First-principles data

## alpha-GeSe, Li<sub>i</sub> defect
DD-RSH-CAM results
distance from the Li atom to its nearest neighbour, Se (charge +1): 2.44 Å